Compound & Symmetry & Functional & Result \\
\hline
barium cobalt silicide (BaCo2Si2) & I4/mmm & r²SCAN & average partial charge on barium by Bader partitioning 1.24 e; average partial charge on cobalt by Bader partitioning -0.59 e; average partial charge on silicon by Bader partitioning -0.02 e \\
Sr4P2IBr & R-3m & HSE06 & calculated band gap E_g 2.25 eV \\
Sr2Ag12Al5 & R-3m & r²SCAN & ε_2 at 0.5 eV excluding the intraband (Drude) term 98; ε_2 at 0.75 eV excluding the intraband (Drude) term 94; ε_2 at 1 eV excluding the intraband (Drude) term 67; ε_2 at 1.25 eV excluding the intraband (Drude) term 39; ε_2 at 1.5 eV excluding the intraband (Drude) term 25; ε_2 at 2 eV excluding the intraband (Drude) term 12 \\
Ce2 Cs2 S3 Se1 & P3m1 & HSE06 & calculated band gap E_g 2.95 eV \\
cesium yttrium protactinium sulfide (Cs4Y3PaS8) & R-3m & r2SCAN+rVV10 & formation energy from the elements -2.05 eV/atom \\
sodium americium tantalum oxide (NaAm3TaO6) & R-3c & r²SCAN & magnetic moment 0.00 μ_B/atom \\
potassium copper oxide (KCuO) & I4/mmm & r²SCAN & elastic stiffness constant C11 63.2 GPa; elastic stiffness constant C12 29.4 GPa; elastic stiffness constant C13 17.4 GPa; elastic stiffness constant C33 65.3 GPa; elastic stiffness constant C44 9.0 GPa; elastic stiffness constant C66 23.6 GPa \\
bismuth magnesium titanate & P4mm & r²SCAN & electron effective mass 0.36 m0 \\
Sr-Ir-Ga compound SrIr3Ga2 & P6/mmm & r²SCAN & elastic stiffness constant C11 259 GPa; elastic stiffness constant C12 91.8 GPa; elastic stiffness constant C13 124 GPa; elastic stiffness constant C33 306 GPa; elastic stiffness constant C44 85.0 GPa \\
strontium manganese chromium fluoride (SrMn2CrF8) & Cmmm & r2SCAN+U & maximum local spin magnetic moment μ_spin within a sphere 4.26 μ_B \\
zirconium copper arsenide (Zr2Cu4As5) & I4/mmm & r²SCAN & absorption cross section per unit volume of a small sphere in water from 400 to 700 nm 16 μm²/μm³; absorption cross section per unit volume of a small sphere in water from 700 to 1350 nm 4.6 μm²/μm³ \\
Sc-Ni-Al compound Sc5NiAl4 & P4/mmm & r²SCAN & bulk modulus B 87 GPa \\